Relaxed structures from a DFT study of randomly placed Rh atoms on Cu sites in Cu (Fm-3m); 2.9 per 100 lattice sites

They can include metastable forms, forms that only their symmetry keeps from distorting, and reference structures, such as a clean host or a free molecule. Many lattices were held, and may come from another functional. Learned potentials proposed many of the starting structures, and made any amorphous part.

A periodic cell (202 Cu and 6 Rh atoms), relaxed in PBEsol with the lattice free:
208
Lattice="3.5623 -8.9281 8.9335 3.5577 -7.1418 -10.7178 12.4726 5.362 0.0033" pbc="T T T"
Cu 5.316 -7.111 -8.901
Cu 7.127 -5.311 -8.89
Cu 10.704 -5.343 -8.926
Cu 8.914 -3.555 -8.921
Cu 12.458 -3.541 -8.921
Cu 16.049 -3.55 -8.912
Cu 14.255 -1.779 -8.919
Cu 5.323 -8.934 -7.108
Cu 8.924 -8.936 -7.111
Cu 3.554 -7.141 -7.136
Cu 7.129 -7.117 -7.111
Cu 10.69 -7.142 -7.127
Cu 12.448 -5.356 -7.116
Cu 16.049 -5.365 -7.101
Cu 5.344 -5.343 -7.137
Cu 8.917 -5.344 -7.133
Cu 7.131 -3.554 -7.135
Cu 10.687 -3.563 -7.139
Cu 14.249 -3.555 -7.118
Cu 12.465 -1.777 -7.143
Cu 14.243 0.008 -7.136
Cu 7.125 -8.935 -5.357
Cu 5.346 -7.146 -5.354
Cu 3.576 -5.363 -5.386
Cu 14.246 -5.356 -5.351
Cu 7.128 -5.349 -5.354
Cu 5.352 -3.566 -5.369
Cu 8.91 -3.569 -5.357
Cu 12.461 -3.574 -5.352
Cu 7.137 -1.78 -5.369
Cu 10.682 -1.784 -5.362
Cu 14.242 -1.797 -5.365
Cu 12.44 0.007 -5.381
Cu 5.344 -10.726 -5.336
Cu 8.903 -10.719 -5.349
Cu 10.69 -8.929 -5.344
Cu 8.907 -7.142 -5.347
Cu 12.467 -7.145 -5.34
Cu 16.027 -7.147 -5.341
Cu 10.682 -5.358 -5.345
Cu 16.029 -3.573 -5.34
Cu 8.906 -12.493 -3.566
Cu 7.127 -10.718 -3.565
Cu 10.68 -10.707 -3.566
Cu 14.252 -10.71 -3.564
Cu 5.35 -8.936 -3.569
Cu 8.901 -8.927 -3.57
Cu 12.469 -8.929 -3.56
Cu 16.031 -8.924 -3.561
Cu 3.581 -7.163 -3.57
Cu 7.123 -7.148 -3.576
Cu 10.686 -7.144 -3.563
Cu 14.249 -7.141 -3.564
Cu 17.806 -7.139 -3.558
Cu 5.347 -5.364 -3.58
Cu 8.902 -5.363 -3.568
Cu 12.468 -5.356 -3.568
Cu 16.026 -5.354 -3.564
Cu 3.581 -3.587 -3.619
Cu 7.133 -3.572 -3.578
Cu 10.678 -3.58 -3.571
Cu 14.245 -3.567 -3.567
Cu 5.367 -1.786 -3.606
Cu 8.911 -1.787 -3.58
Cu 12.442 -1.807 -3.572
Cu 7.138 -0.006 -3.603
Cu 10.69 0.001 -3.575
Rh 14.241 0.002 -3.575
Cu 12.432 1.809 -3.578
Cu 7.122 -16.055 -1.777
Cu 8.89 -14.256 -1.778
Cu 7.118 -12.491 -1.779
Cu 10.684 -12.491 -1.777
Cu 14.253 -12.463 -1.763
Cu 5.34 -10.713 -1.783
Cu 8.905 -10.711 -1.779
Cu 12.463 -10.704 -1.777
Cu 16.037 -10.693 -1.776
Cu 7.127 -8.93 -1.783
Cu 10.682 -8.926 -1.782
Cu 14.248 -8.922 -1.78
Cu 17.815 -8.917 -1.772
Cu 5.351 -7.148 -1.787
Cu 8.905 -7.148 -1.785
Cu 12.466 -7.138 -1.784
Cu 16.03 -7.138 -1.779
Cu 3.584 -5.361 -1.778
Cu 7.129 -5.37 -1.79
Cu 10.682 -5.358 -1.785
Cu 14.249 -5.354 -1.783
Cu 1.751 -3.577 -1.781
Cu 5.373 -3.596 -1.796
Cu 8.899 -3.576 -1.789
Cu 12.464 -3.581 -1.782
Cu 16.034 -3.571 -1.783
Rh 3.559 -1.811 -1.819
Cu 7.13 -1.78 -1.798
Cu 10.679 -1.804 -1.788
Cu 14.246 -1.806 -1.769
Cu 5.357 0.007 -1.816
Cu 8.925 -0.017 -1.793
Cu 12.433 -0.008 -1.771
Cu 10.674 1.796 -1.779
Cu 12.462 3.586 -1.794
Cu 7.11 -14.271 0.014
Cu 8.899 -12.486 0.008
Cu 7.121 -10.706 0.001
Cu 10.687 -10.71 0.008
Cu 14.247 -10.693 0.008
Cu 5.342 -8.925 -0.003
Cu 8.908 -8.928 0.004
Cu 12.461 -8.918 0
Cu 16.035 -8.919 0.008
Cu 3.563 -7.142 -0.003
Cu 7.131 -7.148 0.003
Cu 10.686 -7.14 0
Cu 14.246 -7.136 -0.002
Cu 17.81 -7.129 0.009
Cu 5.355 -5.369 0.004
Cu 8.91 -5.361 -0.001
Cu 12.463 -5.355 0.001
Cu 16.031 -5.349 0
Cu 3.561 -3.622 0.004
Cu 7.136 -3.585 -0.002
Cu 10.68 -3.572 0.003
Cu 14.25 -3.573 0.003
Cu 1.733 -1.799 0.005
Cu 5.393 -1.811 0.004
Cu 8.894 -1.796 0
Cu 12.463 -1.796 0.001
Rh 3.563 0.028 0.007
Cu 7.125 -0.012 0.015
Cu 10.675 -0.026 -0.01
Cu 14.246 -0.011 -0.008
Cu 5.349 1.816 0.023
Cu 8.91 1.796 0.005
Cu 12.472 1.78 -0.015
Cu 10.701 3.603 -0.006
Cu 7.119 -12.489 1.787
Cu 5.34 -10.703 1.78
Cu 8.904 -10.707 1.788
Cu 12.472 -10.704 1.787
Cu 7.123 -8.923 1.785
Cu 10.692 -8.922 1.788
Cu 14.244 -8.916 1.78
Cu 5.339 -7.141 1.781
Cu 8.914 -7.141 1.787
Cu 12.465 -7.133 1.785
Cu 16.027 -7.13 1.777
Cu 3.555 -5.363 1.79
Cu 7.136 -5.361 1.786
Cu 10.688 -5.352 1.787
Cu 14.246 -5.348 1.779
Cu 1.749 -3.604 1.798
Cu 5.364 -3.604 1.8
Cu 8.906 -3.57 1.787
Cu 12.465 -3.563 1.783
Cu 16.033 -3.563 1.782
Rh 3.563 -1.815 1.829
Cu 7.123 -1.799 1.802
Cu 10.679 -1.781 1.788
Cu 14.256 -1.788 1.783
Cu 5.381 0.023 1.819
Cu 8.883 -0.022 1.797
Cu 12.484 -0.031 1.791
Rh 10.697 1.78 1.803
Cu 17.8 -7.118 3.548
Cu 7.121 -10.707 3.569
Cu 5.336 -8.923 3.563
Cu 8.909 -8.921 3.559
Cu 12.479 -8.92 3.566
Cu 3.561 -7.142 3.57
Cu 7.12 -7.134 3.558
Cu 10.696 -7.133 3.574
Cu 14.248 -7.129 3.56
Cu 5.343 -5.365 3.574
Cu 8.913 -5.348 3.565
Cu 12.472 -5.341 3.563
Cu 16.021 -5.341 3.561
Cu 3.558 -3.618 3.617
Cu 7.132 -3.576 3.579
Cu 10.689 -3.556 3.566
Cu 14.248 -3.559 3.566
Cu 8.904 -1.79 3.585
Cu 12.469 -1.787 3.578
Cu 10.685 -0.025 3.605
Cu 14.251 -0.012 3.587
Cu 5.315 -10.718 5.329
Cu 7.119 -8.904 5.325
Cu 8.89 -7.126 5.323
Cu 12.499 -7.128 5.337
Cu 7.123 -5.342 5.347
Cu 10.696 -5.321 5.333
Cu 5.343 -7.134 5.352
Cu 3.563 -5.373 5.378
Cu 14.25 -5.335 5.355
Cu 8.91 -3.564 5.363
Cu 12.474 -3.555 5.359
Cu 16.027 -3.556 5.351
Cu 10.689 -1.791 5.375
Cu 14.25 -1.779 5.364
Cu 5.313 -8.901 7.125
Cu 7.134 -7.101 7.114
Rh 10.698 -7.119 7.131
Cu 8.893 -5.323 7.144
Cu 12.499 -5.314 7.147
Cu 14.265 -3.546 7.149
Cu 3.558 -7.131 7.153

A periodic cell (202 Cu and 6 Rh atoms), relaxed in PBEsol with the lattice free:
208
Lattice="3.5576 -7.1447 -10.7129 -10.7038 3.5624 -7.1456 7.1386 10.716 -3.5624" pbc="T T T"
Cu -3.571 1.773 -19.632
Cu -1.803 3.567 -19.627
Cu -0.015 5.354 -19.628
Cu -3.581 3.56 -17.85
Cu -5.372 -1.79 -17.85
Cu -3.579 -0.013 -17.845
Cu -1.807 1.774 -17.839
Cu -0.02 3.567 -17.839
Cu -1.799 5.35 -17.849
Cu 1.768 5.354 -17.833
Cu -0.016 7.135 -17.845
Cu -5.374 -3.583 -16.063
Cu -7.151 -1.799 -16.072
Cu -3.588 -1.791 -16.056
Cu -5.367 -0.011 -16.067
Cu -1.806 -0.01 -16.053
Cu -3.586 1.774 -16.065
Cu -0.011 1.776 -16.065
Cu 3.572 1.777 -16.06
Cu -1.801 3.56 -16.07
Cu 1.78 3.564 -16.066
Cu 5.352 3.566 -16.063
Cu -3.585 5.347 -16.075
Cu -0.017 5.346 -16.068
Cu 3.572 5.353 -16.07
Cu -1.805 7.134 -16.071
Cu 1.775 7.132 -16.063
Cu -0.022 8.92 -16.076
Cu -3.58 -3.581 -14.281
Cu -0.003 -3.571 -14.272
Cu -5.37 -1.799 -14.287
Cu -1.79 -1.784 -14.278
Cu 1.783 -1.781 -14.275
Cu -7.155 -0.012 -14.298
Cu -3.584 -0.004 -14.277
Cu 0.003 0.004 -14.286
Cu 3.566 -0.004 -14.278
Cu -5.37 1.778 -14.297
Cu -1.794 1.78 -14.292
Cu 1.787 1.784 -14.289
Cu 5.353 1.779 -14.277
Cu -3.587 3.563 -14.297
Cu -0.006 3.559 -14.294
Cu 3.574 3.562 -14.287
Cu 7.131 3.569 -14.275
Cu -1.804 5.338 -14.296
Cu 1.786 5.331 -14.309
Cu 5.354 5.352 -14.282
Cu -3.58 7.13 -14.29
Cu -0.03 7.128 -14.309
Cu 3.596 7.143 -14.31
Cu -1.799 8.923 -14.285
Cu 1.761 8.922 -14.312
Cu -0.007 -5.366 -12.495
Cu -1.778 -3.581 -12.513
Cu 1.779 -3.572 -12.489
Cu -3.57 -1.807 -12.527
Cu 0.005 -1.783 -12.5
Cu 3.563 -1.779 -12.487
Cu -5.382 -0.005 -12.528
Cu -1.764 0.008 -12.522
Cu 1.779 0.005 -12.497
Cu 5.349 -0.001 -12.493
Cu -7.144 1.774 -12.512
Cu -3.583 1.801 -12.523
Cu 0.008 1.791 -12.508
Cu 3.565 1.783 -12.5
Cu 7.129 1.785 -12.49
Cu -5.371 3.566 -12.508
Cu -1.794 3.559 -12.516
Cu 1.79 3.571 -12.507
Cu 5.354 3.564 -12.497
Cu 8.91 3.572 -12.489
Cu -3.583 5.337 -12.512
Cu -0.019 5.323 -12.512
Cu 3.592 5.334 -12.501
Cu 7.131 5.355 -12.495
Cu -5.367 7.13 -12.509
Cu -1.794 7.108 -12.526
Rh 1.79 7.132 -12.506
Cu 5.352 7.133 -12.496
Cu -3.595 8.921 -12.519
Cu -0.017 8.936 -12.519
Cu -1.797 10.739 -12.528
Cu 1.78 -5.366 -10.715
Cu -0.001 -3.583 -10.718
Cu 3.556 -3.572 -10.711
Cu -1.758 -1.807 -10.727
Cu 1.775 -1.783 -10.715
Cu 5.344 -1.789 -10.707
Cu -7.146 -0.005 -10.732
Rh -3.565 -0.002 -10.723
Cu -0.005 0.007 -10.716
Cu 3.563 0.001 -10.714
Cu -8.928 1.783 -10.733
Cu -5.383 1.797 -10.714
Cu -1.763 1.811 -10.719
Cu 1.782 1.786 -10.715
Cu 5.348 1.783 -10.715
Cu -7.151 3.567 -10.719
Cu -3.583 3.56 -10.725
Cu 0.008 3.566 -10.716
Cu 3.573 3.562 -10.715
Cu 7.127 3.572 -10.71
Cu -5.374 5.342 -10.724
Cu -1.796 5.319 -10.738
Cu 1.795 5.33 -10.701
Cu 5.355 5.354 -10.707
Cu 8.906 5.356 -10.711
Cu -3.613 7.105 -10.732
Cu 0.006 7.114 -10.711
Cu 3.588 7.139 -10.688
Cu 7.135 7.139 -10.709
Cu -5.348 8.919 -10.707
Rh -1.803 8.933 -10.719
Cu 1.777 8.946 -10.688
Cu -3.591 10.727 -10.704
Cu -0.012 10.714 -10.698
Cu -1.785 12.488 -10.699
Cu -3.563 14.274 -10.704
Cu 1.775 -3.578 -8.935
Cu -3.545 -1.794 -8.917
Cu 0.001 -1.796 -8.937
Cu 3.555 -1.787 -8.935
Cu -5.378 -0.025 -8.932
Cu -1.756 0 -8.917
Cu 1.778 0 -8.937
Cu 5.341 -0.002 -8.932
Cu -7.165 1.783 -8.944
Cu -3.554 1.809 -8.934
Cu 0.004 1.793 -8.921
Cu 3.571 1.782 -8.935
Cu -8.925 3.562 -8.922
Cu -5.37 3.585 -8.941
Cu -1.78 3.585 -8.929
Cu 1.796 3.564 -8.928
Cu 5.347 3.571 -8.928
Cu -3.597 5.329 -8.924
Cu 0.024 5.335 -8.923
Cu -7.138 5.355 -8.916
Cu 3.571 5.355 -8.924
Cu 7.13 5.357 -8.922
Cu -5.354 7.128 -8.917
Rh -1.795 7.11 -8.899
Cu 1.783 7.139 -8.929
Cu 5.358 7.144 -8.918
Cu -3.608 8.935 -8.895
Cu 0.027 8.939 -8.891
Cu 3.568 8.918 -8.917
Cu -1.795 10.731 -8.886
Cu 1.8 10.701 -8.892
Cu -0.017 12.5 -8.893
Cu 1.778 -1.792 -7.151
Cu -3.548 -0.022 -7.15
Cu 0.004 -0.017 -7.159
Cu 3.562 -0.004 -7.151
Cu -1.804 1.792 -7.155
Cu 1.806 1.786 -7.161
Cu 0.009 3.586 -7.152
Cu -1.773 -1.799 -7.142
Rh -5.351 1.791 -7.134
Cu 5.338 1.784 -7.145
Cu -7.166 3.583 -7.129
Cu -3.549 3.598 -7.129
Cu 3.571 3.573 -7.144
Cu -5.365 5.343 -7.125
Cu -1.774 5.329 -7.094
Cu 1.799 5.358 -7.137
Cu 5.347 5.359 -7.145
Cu -3.597 7.128 -7.107
Cu 0.028 7.133 -7.113
Cu 3.57 7.14 -7.138
Cu 7.129 7.149 -7.142
Cu -1.784 8.939 -7.107
Cu 1.799 8.919 -7.122
Cu 5.353 8.925 -7.131
Cu 0.008 10.714 -7.122
Cu 3.577 10.707 -7.123
Cu 1.772 -3.571 -5.363
Cu -0.002 -1.782 -5.36
Cu -1.798 -0.024 -5.356
Cu 1.801 -0.017 -5.364
Rh 0.006 1.785 -5.35
Cu 3.554 1.787 -5.36
Cu -1.773 7.138 -5.353
Cu 5.349 7.147 -5.351
Cu -3.537 1.785 -5.332
Cu -5.35 3.587 -5.326
Cu -1.79 3.583 -5.329
Cu 1.812 3.594 -5.349
Cu 0.016 5.349 -5.339
Cu -3.569 5.363 -5.336
Cu 3.581 5.363 -5.348
Cu 1.799 7.134 -5.339
Cu 3.576 8.924 -5.342
Cu 7.134 8.931 -5.342
Cu 5.357 10.709 -5.338
Cu -5.341 1.781 -3.575
Cu 3.577 3.575 -3.561
Cu 1.797 5.36 -3.555
Cu 3.58 7.141 -3.558
Cu 5.349 8.934 -3.556
Cu 0.001 -0.02 -3.55
Cu -1.792 1.779 -3.537
Cu 1.805 1.791 -3.543
Cu 0.011 3.592 -3.537
Cu 0.004 1.784 -1.781
Cu 1.789 3.577 -1.77

A periodic cell (202 Cu and 6 Rh atoms), relaxed in PBEsol with the lattice free:
208
Lattice="0.0027 7.1303 10.7 -0.0012 -10.6939 7.1321 14.2955 0.0028 0.0017" pbc="T T T"
Cu 14.288 -1.782 1.75
Rh 3.607 -1.779 1.764
Cu 7.147 -1.777 1.782
Cu 10.694 -1.782 1.764
Cu 1.774 0.039 1.762
Cu 5.396 0.021 1.783
Cu 8.928 0.003 1.783
Cu 12.494 0.022 1.765
Cu 1.798 -5.351 3.57
Cu 12.491 -5.319 3.589
Cu 0.001 -3.6 3.574
Cu 3.605 -3.6 3.588
Cu 7.158 -3.562 3.569
Cu 10.684 -3.578 3.569
Rh 1.78 -1.781 3.591
Cu 5.394 -1.78 3.592
Cu 8.935 -1.779 3.57
Rh 12.491 -1.78 3.575
Cu 3.6 0.038 3.59
Cu 7.162 0.002 3.573
Cu 10.69 0.022 3.571
Cu 14.293 0.044 3.574
Cu 1.791 1.793 3.572
Cu 5.383 1.785 3.572
Cu 8.93 1.794 3.573
Cu 12.492 1.778 3.571
Cu 12.494 -7.122 5.344
Cu 1.793 -7.095 5.382
Cu 5.376 -7.127 5.351
Cu 8.924 -7.133 5.354
Cu 3.59 -5.351 5.367
Cu 7.154 -5.349 5.353
Cu 10.702 -5.349 5.357
Cu 14.291 -5.343 5.37
Cu 1.794 -3.589 5.378
Cu 5.38 -3.567 5.36
Cu 8.926 -3.566 5.358
Cu 12.491 -3.579 5.383
Cu 3.607 -1.781 5.377
Cu 7.159 -1.781 5.36
Cu 10.691 -1.778 5.379
Cu 14.277 -1.775 5.406
Cu 1.791 0.028 5.375
Cu 5.377 0.004 5.359
Cu 8.93 0.006 5.36
Cu 12.494 0.026 5.38
Cu 3.585 1.791 5.366
Cu 7.154 1.787 5.354
Cu 10.713 1.791 5.358
Cu 14.289 1.792 5.365
Cu 1.788 3.547 5.377
Cu 5.371 3.565 5.356
Cu 12.5 3.564 5.355
Cu 10.708 -10.69 7.131
Cu 1.787 -8.91 7.109
Cu 5.378 -8.905 7.135
Cu 8.932 -8.908 7.131
Cu 12.49 -8.901 7.13
Cu 3.589 -7.134 7.14
Cu 7.153 -7.128 7.138
Cu 10.709 -7.128 7.132
Cu 14.284 -7.128 7.133
Cu 12.492 -5.357 7.134
Cu 5.376 -5.35 7.135
Cu 8.929 -5.348 7.142
Cu 3.587 -3.565 7.139
Cu 7.153 -3.568 7.141
Cu 10.706 -3.569 7.142
Cu 14.291 -3.565 7.142
Cu 1.795 -1.778 7.125
Cu 5.376 -1.783 7.141
Cu 8.926 -1.782 7.144
Cu 12.488 -1.778 7.148
Cu 3.587 0.002 7.136
Cu 7.15 0.004 7.137
Cu 10.712 0.008 7.145
Cu 14.291 0.01 7.147
Cu 1.79 1.784 7.148
Cu 5.37 1.786 7.134
Cu 8.932 1.787 7.133
Cu 12.502 1.794 7.147
Cu 3.582 3.571 7.143
Cu 7.157 3.566 7.131
Cu 10.715 3.572 7.134
Cu 14.29 3.575 7.141
Cu 1.792 -5.347 7.16
Cu 3.585 -8.919 8.911
Cu 7.161 -8.904 8.92
Cu 10.706 -8.904 8.917
Cu 14.281 -8.903 8.908
Cu 1.789 -7.166 8.89
Cu 5.373 -7.134 8.92
Cu 8.934 -7.123 8.92
Cu 12.492 -7.132 8.92
Cu 3.602 -5.352 8.9
Cu 10.718 -5.35 8.921
Cu 14.272 -5.355 8.9
Cu 7.146 -5.349 8.923
Cu 5.371 -3.565 8.918
Cu 8.929 -3.571 8.923
Cu 12.498 -3.57 8.907
Cu 1.792 -3.543 8.9
Cu 3.584 -1.778 8.914
Cu 7.151 -1.783 8.92
Cu 10.706 -1.785 8.915
Cu 14.295 -1.779 8.908
Cu 1.796 -0.008 8.909
Cu 5.37 0.002 8.915
Cu 8.926 0.003 8.913
Cu 12.501 0.004 8.918
Cu 0 1.787 8.911
Cu 3.585 1.78 8.908
Cu 7.151 1.785 8.913
Cu 10.712 1.789 8.912
Cu 1.791 3.573 8.907
Cu 5.375 3.563 8.909
Cu 8.934 3.567 8.911
Cu 12.499 3.577 8.915
Cu 3.588 5.347 8.918
Cu 14.287 5.348 8.916
Cu 7.17 5.351 8.898
Cu 10.711 5.352 8.919
Cu 3.6 -7.156 10.699
Cu 14.271 -7.153 10.701
Cu 7.149 -7.121 10.704
Cu 10.719 -7.126 10.704
Rh 1.79 -5.362 10.691
Cu 5.358 -5.349 10.702
Cu 8.933 -5.348 10.702
Cu 12.511 -5.346 10.7
Cu 7.145 -3.569 10.701
Cu 10.718 -3.571 10.696
Cu 14.277 -3.551 10.689
Cu 3.599 -3.548 10.695
Cu 1.795 -1.787 10.7
Cu 5.373 -1.775 10.695
Cu 8.928 -1.789 10.698
Cu 12.496 -1.797 10.671
Cu 0.017 -0.002 10.668
Cu 3.58 0.002 10.691
Cu 7.157 0.001 10.696
Cu 10.695 0 10.676
Cu 1.796 1.785 10.675
Cu 5.372 1.776 10.692
Cu 8.93 1.787 10.692
Cu 12.5 1.802 10.67
Cu 3.592 3.55 10.673
Cu 7.155 3.565 10.691
Cu 10.709 3.571 10.693
Cu 14.292 3.567 10.687
Cu 1.776 5.345 10.678
Cu 12.498 5.346 10.704
Cu 5.41 5.352 10.659
Cu 8.927 5.353 10.693
Cu 8.934 -7.121 12.483
Cu 3.599 -5.352 12.501
Cu 7.146 -5.345 12.483
Cu 10.723 -5.342 12.478
Cu 14.272 -5.347 12.499
Cu 1.793 -3.568 12.483
Cu 5.37 -3.562 12.482
Cu 8.928 -3.568 12.48
Cu 12.499 -3.556 12.481
Cu 0.001 -1.798 12.462
Cu 3.597 -1.772 12.465
Cu 7.15 -1.779 12.479
Cu 10.699 -1.803 12.481
Cu 1.788 0.026 12.458
Cu 5.372 0.007 12.476
Cu 8.939 -0.005 12.479
Rh 12.499 0.004 12.477
Cu 0.014 1.796 12.47
Cu 3.587 1.79 12.473
Cu 7.16 1.777 12.477
Cu 10.69 1.799 12.478
Cu 1.786 3.535 12.462
Cu 5.396 3.548 12.477
Cu 12.498 3.542 12.464
Cu 8.921 3.572 12.478
Cu 1.789 -5.341 14.263
Cu 5.376 -5.347 14.271
Cu 8.94 -5.341 14.257
Cu 12.492 -5.343 14.268
Cu 3.599 -3.578 14.27
Cu 7.15 -3.557 14.26
Cu 10.718 -3.564 14.266
Cu 14.275 -3.58 14.273
Rh 1.793 -1.77 14.277
Cu 5.362 -1.775 14.259
Cu 8.931 -1.783 14.264
Cu 12.509 -1.798 14.286
Cu 3.603 0.031 14.264
Cu 7.153 -0.006 14.262
Cu 10.697 0.002 14.284
Cu 14.294 0.035 14.289
Cu 5.386 1.781 14.267
Cu 8.922 1.778 14.267
Cu 5.377 -3.557 16.042
Cu 8.935 -3.556 16.043
Cu 7.15 -1.779 16.045
Cu 10.717 -1.779 16.049
Cu 1.789 -3.585 16.061
Cu 12.495 -3.569 16.059
Cu 3.605 -1.769 16.061
Cu 14.272 -1.776 16.07
Cu 7.16 -3.556 17.827
Cu 14.285 -3.56 17.828
Cu 3.591 -3.544 17.81
